Computed values

Crystal & Space group & Method & Result \\
\hline
Nb$_3$Fe$_2$CuO$_{12}$ & P-1 & r²SCAN+U & bulk modulus 108 GPa \\
ordered MgGe$_{0.5}$Si$_{0.5}$N$_2$ & I-4 & DFT-r2SCAN & electrons' distance to the next band at their edge 0.06 eV; holes' least distance to the next band, among the states near their edge 0.18 eV; hole mass in the lightest direction 1.69 mₑ; hole mass in the heaviest direction 2.46 mₑ; distance from the holes' edge to the other spin's 0.00 eV; holes' distance to the next band at their edge 0.35 eV \\